First-principles data

At the HSE06 hybrid DFT level, an O vacancy near the interface of Al2O3 on As-terminated In0.5Ga0.5As(001) (3.6 Å into the amorphous Al2O3 from interface 2, the lower As-terminated (001) face of In0.5Ga0.5As against Al2O3, at a site bonded to 3 Al) (remark: one site in one model; one charge is only metastable; includes a wider rearrangement of the stack; a lower structure may be missing; this method missed its lab check) shows a transition level above valence band of In0.5Ga0.5As (+2/+1) of 1.71 eV, a transition level below conduction band of In0.5Ga0.5As (+2/+1) of -1.19 eV, a transition level above valence band of amorphous Al2O3 (+2/+1) of 5.43 eV and a transition level below conduction band of amorphous Al2O3 (+2/+1) of 0.01 eV.

According to HISS, V_Ga near the interface of pseudomorphic In0.5Ga0.5As on InP(001) (In0.5Ga0.5As side of interface 1, depth 8.1 Å, 4 As first neighbours) (remark: one site in one model; a metastable level in HSE06; the defect moves or rebonds away from this site; the same calculation in HSE06 missed its lab check) has a transition level above valence band of In0.5Ga0.5As (+3/+2) of 0.37 eV.